Simulation summary

Sr4UON4 [I4/m, No. 87] | r2SCAN | net magnetic moment 0.00 μB per atom
NaLi4CuAs2 [Cc, No. 9] | r2SCAN | net magnetic moment 0.00 μB per atom
Ba3Cu2O6 [I4/mmm, No. 139] | r2SCAN | net magnetic moment 0.00 μB per atom
Cs2ThCl4F2 [C2/m, No. 12] | r²SCAN+rVV10 | net magnetic moment 0.00 μB per atom
LaYSe3 [Cmcm, No. 63] | r²SCAN+rVV10 | net magnetic moment 0.00 μB per atom
TaCo4Al3 [I4/mmm] | r2SCAN | net magnetic moment 0.28 μB per atom
BaLaAlO4 [Pnma, No. 62] | HSE06 | net magnetic moment 0.00 μB per atom
CsScS2 [I-42d, No. 122] | r2SCAN | net magnetic moment 0.00 μB per atom
LaBi14TcO8Se16 [P4mm, No. 99] | r²SCAN+rVV10 (remark: the magnetic order is undecided) | net magnetic moment 0.10 μB per atom
MoSb2O8 [P2/c, No. 13] | r2SCAN | net magnetic moment 0.00 μB per atom
InAl2N3 [Cmc21] | r²SCAN+rVV10 | net magnetic moment 0.00 μB per atom
CaAl2ThO6 [R32, No. 155] | r2SCAN | net magnetic moment 0.00 μB per atom